Q: What does ωB97M-V//ωB97X-D3(BJ) give for the gas-phase dissociation MoO2Cl(OtBu)⁻ → MoOCl(OtBu)⁻ + O (remark: not checked against measurements; far from the other functionals)?
A: The dissociation energy at 0 K is 6.49 eV.

Task: estimate the ωB97M-V//ωB97X-D3(BJ) result for the gas-phase dissociation MgHCl⁻ → MgH + Cl⁻ (remark: not checked against measurements).
Answer: dissociation energy at 0 K 1.77 eV

Q: What does ωB97M-V//ωB97X-D3(BJ) give for the gas-phase dissociation ScCl3(NHMe2)⁻ → ScCl2(NHMe2) + Cl⁻ (remark: not checked against measurements)?
A: The dissociation energy at 0 K is 2.38 eV.

Task: estimate the ωB97M-V//ωB97X-D3(BJ) result for the reaction IrOCl3⁺(g) → IrCl3(g) + O⁺(g) (remark: not checked against measurements).
Answer: dissociation energy at 0 K 7.32 eV

Q: What does ωB97M-V//ωB97X-D3(BJ) give for the gas-phase dissociation BrNO⁻ (in loosely held pieces) → NBr⁻ (as loosely held pieces) + O (remark: not checked against measurements)?
A: The dissociation energy at 0 K is 6.59 eV.

Q: What does ωB97M-V//ωB97X-D3(BJ) give for the gas-phase dissociation GaCl(OH)2⁻ → Ga(OH)2⁻ + Cl (remark: not checked against measurements)?
A: The dissociation energy at 0 K is 3.24 eV.

Task: estimate the ωB97M-V//ωB97X-D3(BJ) result for the gas-phase O-loss channel [S(O)H]⁺ → [SH]⁺ + O (remark: not checked against measurements).
Answer: dissociation energy at 0 K 4.64 eV

Task: estimate the ωB97M-V//ωB97X-D3(BJ) result for the dissociation of W(C2H4)(CO)4⁺ into W(C2H4)(CO)3 and CO⁺ in the gas phase (remark: not checked against measurements).
Answer: dissociation energy at 0 K 8.53 eV

Task: estimate the ωB97M-V//ωB97X-D3(BJ) result for the gas-phase dissociation tBu-dad⁺ → (CH3)2CNCHCHNC(CH3)3 + CH3⁺ (parent molecule: 1,4-di-tert-butyl-1,4-diazabutadiene) (remark: not checked against measurements; the ion is at best metastable).
Answer: dissociation energy at 0 K 4.25 eV

Q: What does ωB97M-V//ωB97X-D3(BJ) give for the gas-phase dissociation nacnac⁺ (rearranged) → CH3NC(CH3)CHCCH3 + NMe⁺ (rearranged) (parent molecule: the neutral radical of the N,N'-dimethyl-2,4-pentanediiminato ligand) (remark: not checked against measurements)?
A: The dissociation energy at 0 K is 7.31 eV.

Task: estimate the ωB97M-V//ωB97X-D3(BJ) result for the gas-phase dissociation WF5(SMe)⁻ → WF5 + SMe⁻ (remark: not checked against measurements; far from the other functionals).
Answer: dissociation energy at 0 K 3.61 eV

Task: estimate the ωB97M-V//ωB97X-D3(BJ) result for the gas-phase dissociation ZrH3Cl⁻ → ZrH3⁻ + Cl (remark: not checked against measurements; a ground state's spin is unsure).
Answer: dissociation energy at 0 K 5.75 eV